Calculated properties

formula, symmetry, system, method, remark, result, experiment
Fe4CoNi3, Cmmm, -, LDA, doubtful: it includes the strain energy of another functional's geometry, formation enthalpy 0.00 eV per atom, -
zinc-blende AlAs, F-43m, -, PBE, -, compression modulus 67 GPa, bulk modulus = 77 GPa (zincblende)
V3W, "Fm-3m, cubic", -, PET-OMat-S (machine-learned potential), -, ΔH_mix from the Im-3m end members V and W -42.84 meV per atom, -
WGeSi, "I4mm, tetragonal", "substitutional tin on the germanium site, 1 of 9 replaced", PBEsol, -, cell length a 3.271 Å; c 8.069 Å; average distance from the dopant site to its 10 nearest neighbors 2.731 Å; relative change in volume per atom 1.778 %, -
Bi2MnFeO6, "R3, rhombohedral", -, r2SCAN, -, calculated band gap 0.00 eV, -
HfZr3N4, "Imm2, orthorhombic", -, r2SCAN+rVV10, -, density of electronic states g(E) within roughly 0.4 eV on either side of the Fermi level 0.249 states/eV per atom, -
V5B2Si, "Fmmm, orthorhombic", "substitutional niobium on the vanadium site (3-fold site), 1 of 20 replaced", r2SCAN, -, energy of substitution 0.37 eV, -
HfZrTiN3, "Imm2, orthorhombic", "(010) surface plane, 4.4 Å thick film", PBEsol, -, ⟨dNN⟩ 2.149 Å; film thickness (nucleus to nucleus) 2.470 Å; minimum nearest-neighbour distance 2.122 Å, -
Si3C, "R-3m, rhombohedral", "substitutional boron on the carbon site, 1 of 8 replaced", AM05, -, density of electronic states g(E) within roughly 0.4 eV on either side of the Fermi level 0.134 states/eV per atom, -
silicon phosphide (SiP), -, "neutral phosphorus vacancy defect (site 2 of 3) in a sheet, 36-atom host supercell", LDA, doubtful, workfunction 5.57 eV, -
AlB2-type chromium diboride, -, "(11-20) surface plane, 5.9 Å thick film", CHGNet 0.3.0 (machine-learned potential), -, surface energy γ 1.34 J/m^2, -
Hf2S3Se, -, nanosheet, PBEsol, -, ionization potential 5.94 eV, -